First-principles data

formula  space group  case  functional  remark  result
α-alumina  -  magnesium substitutional on aluminum paired with a zinc substitutional on aluminum, charge -1, spin 1/2, about C1 symmetry, nucleus: O with 3 Al at 1.82 to 1.96 Å and 1 Mg at 2.09 Å, 2.73 Å from the atom with the most spin  PBEsol on HSE06 geometries  HSE06, which gave the structure, may spread the hole too far; the sign means little, as η is near 1  CQ(¹⁷O) -1.53 MHz
niobium disilicide  P6_222, no. 180  Re solute, rich limits set by the pure elements or spontaneous vacancies, ignoring other compounds  DFT (r2SCAN)  this method missed its lab check  activation energy for Nb-vacancy-mediated diffusion at equilibrium under Nb-rich conditions, referenced to the most stable site 8.92 eV; activation energy for Nb-vacancy-mediated diffusion at equilibrium under Si-rich conditions, referenced to the most stable site 7.32 eV
non-crystalline In-Ga oxide of metal composition In:Ga = 1:2  -  O atom (neighbours Ga at 1.84 Å (which has 4 O), Ga at 1.84 Å (4 O), Ga at 1.89 Å (5 O)), defect-free, quenched sample 3, 1 eV broadening, energy scale calibrated to ZnO's measured peak  r2SCAN with half a core hole  such values missed their lab check; a learned potential made the glass  O K-edge absorption threshold (taken at a cross-section of 0.25 Mb) 533.64 eV; O K-edge absorption centroid position in the 528–548 eV window 539.48 eV; energy of the 1st of 2 peaks in the oxygen K-edge X-ray absorption spectrum 537.4 eV; position of the 2nd of 2 oxygen K-edge absorption peaks 545.6 eV
m-Hf0.5Zr0.5O2 (001) slab in vacuum (P21/c, 6 cation layers)  -  Hf and Zr in alternate planes, 2×1 cell, bare, doped with 1 Zn for Hf and 1 O vacancy per 53 Å² cell, dopants in the second cation layer at the face with the lower vacuum level before doping  r2SCAN+rVV10  this method missed its lab check  segregation energy relative to the film midplane, with E_seg < 0 meaning segregation is favourable -0.498 eV per Zn
S at the Ir(111)/TaN(0001) coincidence interface with N-terminated WC-type TaN  -  most stable interstitial site, one solute atom per 1.02 nm², matched at 16:13 surface cells, rotated by 13.9°, TaN strained by 2.7% and 2.7%  DFT (r2SCAN)  not checked against measurements; an idealized interface, with no sites tried inside the TaN  segregation energy ΔE_seg from a bulk Ir substitutional site (negative if bound) -2.38 eV
(101)-oriented alpha-cristobalite SiO2 with 4.9 Q3 Si-OH surface sites per nm²  -  band of the O-H stretch of hydrogen-bonded OH bonded to Si (one mode per cell) at the reacting site after the step O-HfCl3* + MeNH2 → O-HfCl2(NHMe)* + HCl (earlier: HfCl4 binds at O-H and loses Cl as HCl), 1.6 nm² cell  rev-vdW-DF2  not checked against measurements; the product may have lower forms  surface-normal component of the infrared intensity per cell 270 km/mol
bulk Fe  Im-3m  etch reaction Fe(s) + 2 HCl(g) + NH3(g) → FeCl2(NH3)(g) + H2(g)  rev-vdW-DF2//r2SCAN+rVV10  only r2SCAN+rVV10 has a lab check's verdict  overall reaction energy per removed atom -0.16 eV
cristobalite-like germanium diselenide  I-42d, no. 122  palladium substitutional on germanium, with the pure elements as reservoirs  rev-vdW-DF2 with HSE06 band edges  not checked against measurements  energy of defect formation with the Fermi level at the gap centre 1.54 eV; ground-state defect charge for EF − EV = Eg/2 -1 e
inward diffusion of O at the Si/Ti-terminated C54-TiSi2(131) surface  -  axes a < b < c, the most weakly bound atom of an adsorbed layer of 9.5 O atoms/nm² (7 per cell), with the others left on the surface, from its most stable site on the surface to that up to 2.15 Å deep  rev-vdW-DF2  not checked against measurements  overall barrier height excluding zero-point energy 1.01 eV; ZPE correction to Ea -0.02 eV; prefactor of the rate constant at 300 °C 6e+12 s⁻¹
diamond-cubic Ge  Fd-3m  Au on Ge's site, at the measured lattice, charge -2, spin 1/2, about Cs symmetry, nucleus: Ge with 4 Ge at 2.45 to 2.46 Å, 7.94 Å from the atom with the most spin, mean of 2 alike  hybrid DFT (HSE06)  sensitive to the k-mesh; the isotropic part lacks core polarization  ⁷³Ge Fermi contact hyperfine interaction -8.91 MHz; uniaxial part (A∥ − A_iso)/2 of the Ge-73 hyperfine tensor -1.38 MHz
ordered Mg0.75Cd0.25Te  P-43m, no. 215  tantalum at an interstitial site, an ordered alloy  r2SCAN+rVV10 with HSE06 band edges  a lower state may be missing; a charge may not be stable  max. stable charge state q 3 e
niobium  Im-3m, no. 229  B interstitial at the 1/2⟨111⟩ screw dislocation, Burgers vector 1/2⟨111⟩, line along ⟨111⟩, one defect per 8.5 Å of line  DFT (PBEsol)  -  nearest-neighbor distance of B in the bulk 2.10 Å; Löwdin atomic charge on B (bulk) -0.76 e
Si(111) with a full monolayer of F, one bound to each top Si atom  -  surface F atom (bonded to Zr of the adsorbate; 0.1 Å above the adsorbate-free surface's top heavy atom) beside reacted ZrCl4 (split into Cl3FZr (with F from the slab, on F) and Cl (on Si)), coverage 0.87 per nm²  HSE06 ΔSCF on r2SCAN+rVV10 geometries  its lab check passed, but had no case like this; an idealized termination; other products may be lower  F 1s binding energy (referenced to the vacuum level of the adsorbate-free surface, calibrated to one measured line) 691.07 eV
Nb substituting for one Pd atom at a depth of 4.5 Å in Pd(111)  -  -  RPBE on rescaled rev-vdW-DF2 geometries  the same calculation in rev-vdW-DF2 missed its lab check on pure metals  substitutional formation energy E_form (Nb supplied by solid niobium, Pd removed to solid palladium) -2.75 eV
the aqueous cleavage of the V-O bond of VO(OH)2-OVO(OH)2 (a cluster model of V2O5) by acid hydrolysis with H3O⁺  -  3 further explicit waters, etchant at 1 mol/L, hydrolysis  ωB97M-V/SMD//B3LYP-D4  this method missed its lab check; the metal has fewer neighbors than in many solids, so may react far more easily than its film; the metal may hold too few waters; ωB97M-V's barriers on metals are below measured ones; forms with a further bridge, which can be much lower, were left out  gas-phase electronic contribution to the activation free energy at 25 °C -20.3 kJ mol⁻¹; continuum solvation correction ΔΔG_solv to the free-energy barrier at 25 °C 4.4 kJ mol⁻¹; ZPE part of the Gibbs barrier (25 °C) 18.1 kJ mol⁻¹; ΔH_therm contribution to ΔG‡(25 °C) -5.7 kJ mol⁻¹
reaction of Ti(OH)I3 with H2O to form Ti(OH)2I2 and HI in the gas phase  -  -  CCSD(T)//ωB97X-D3(BJ)  the same calculation in ωB97M-V missed its lab check on transition metals' reaction enthalpies; a structure keeps a stray imaginary mode  298 K reaction enthalpy 13.7 kJ mol⁻¹
wurtzite GaN  P63mc  B on Ga's site next to interstitial N, charge +2, Cs symmetry, local vibrational mode: the highest of 11, shared by the defect's B and N  DFT (r2SCAN)  -  harmonic wavenumber 1341 cm⁻¹; harmonic frequency ω with nitrogen-15 substituted for the defect's nitrogen-14 atom 1317 cm⁻¹; harmonic LVM frequency for ¹⁰B instead of ¹¹B at the defect B site 1367 cm⁻¹
molybdenum phosphide  P-6m2, no. 187  WC-type structure, in shear on (0001) along [2-1-10], other stresses relaxed  DFT (r2SCAN)  -  Cauchy shear stress at 1.4% shear strain 2.45 GPa; Cauchy shear stress at 3.5% shear strain 6.07 GPa; Cauchy shear stress at 7% shear strain 11.8 GPa; Cauchy shear stress at 10.5% shear strain 16.8 GPa; Cauchy shear stress at 14% shear strain 20.9 GPa; Cauchy shear stress at 17.5% shear strain 23.9 GPa
non-crystalline Ga-Zn oxide of metal composition Ga:Zn = 1:5  -  Zn atom (bonded to 4 O at 1.90 to 2.16 Å), defect-free, quenched sample 6  DFT (r2SCAN)  such values missed their lab check; a learned potential made the glass  ⁶⁷Zn quadrupole coupling C_Q (eQV_zz/h) -19.4 MHz; asymmetry parameter η of the electric field gradient tensor 0.66
parallel-stacked bilayer WSi2N4 (AbBcBbA BcCaCcB)  -  at +4% biaxial strain, sites lettered from the bottom, anions in capitals  rev-vdW-DF2 with spin-orbit coupling  not checked against measurements  absolute Γ-point VBM position (referenced to the vacuum above) -4.876 eV; projected weight of the highest-energy valence band state on layer 1 from the bottom 97 %; projected weight of the highest-energy valence band state on layer 2 from the bottom 3 %; K-valley conduction band edge Ec relative to the vacuum level on the upper side -3.917 eV; contribution of layer 1 from the bottom to the conduction band minimum 0.00 %; contribution of layer 2 from the bottom to the conduction band minimum 100 %
t-zirconia  -  iron at an interstitial site  hybrid DFT (HSE06)  -  nearest-neighbour distance dNN of Fe (neighbour: O), charge -2 2.04 Å
amorphous oxide with a metal composition of In:Ga:Zn = 1:3:6  -  O atom (neighbours Ga at 1.84 Å (which has 4 O), Zn at 1.93 Å (4 O), In at 2.21 Å (6 O); 3.0 Å from the defect) at an O vacancy (charge +2; the missing O was bonded to 1 Ga and 3 Zn; nearest metals Zn at 2.0 Å, Zn at 2.0 Å, Ga at 2.2 Å, Zn at 2.8 Å and Ga at 3.0 Å)  HSE06 on r2SCAN geometries  such values missed their lab check; a learned potential made the glass; includes a lasting rearrangement of the glass; the sign means little, as η is near 1  ¹⁷O quadrupolar coupling constant C_Q -3.86 MHz; asymmetry parameter η of the electric field gradient tensor 0.95
anatase TiO2 (I41/amd) with Hf on 1.56% of the Ti sites (4.6×10²⁰ cm⁻³)  -  periodic array of neutral dopants, at the undoped r2SCAN lattice, no spin-orbit coupling  LAK on r2SCAN geometries  not checked against measurements  v_doped/v_undoped (conduction band velocity, supercell folding corrected, at the filling level for one electron per dopant) 1; spectral weight of the unfolded conduction band at the level corresponding to one electron per dopant 98 %; Hf character of the CB (at EF for 1 e⁻ per dopant) 0.1 %; projected weight of the undoped conduction band on the atom to be replaced, at the level one electron per dopant would reach 1.5 %
dissociation of adsorbed SiH3N(CH3)2 into adsorbed N(CH3)2 and SiH3 on the Si-terminated (112) surface of tetragonal MoSi2 carrying 8.1 Cl atoms per nm²  -  1.24 nm² cell  RPBE//rev-vdW-DF2  the surface itself rearranges; the layer has a lower arrangement that the search missed; the layer rearranges into a higher form than its reference, and a lower one may exist; may include a further rebuilding of the surface; the reactant is unbound in this method, so this means little  transition-state energy relative to the adsorbed reactant 4.40 eV